Calculated properties

Compound	Theory	Result
the gas-phase oxidative addition PtCl2(CO) + HF → PtHCl2F(CO)	ωB97X-D3(BJ)	Hirshfeld partial charge on the Pt atom of the first reactant 0.41 e; length of the reacting F–H bond in the second reactant 0.93 Å; Mayer bond order (MBO) of the reactive F–H bond in the second reactant 0.97; Hirshfeld charge on F in the second reactant -0.22 e
homogeneous gas reaction in which Pt(CH3)2(CO) oxidatively adds HBr to afford PtH(CH3)2Br(CO)	ωB97X-D3(BJ)	Hirshfeld partial charge on the Pt atom of the first reactant 0.26 e; length of the reacting Br–H bond in the second reactant 1.42 Å; Mayer bond order (MBO) of the reactive Br–H bond in the second reactant 0.99; Hirshfeld charge on Br in the second reactant -0.10 e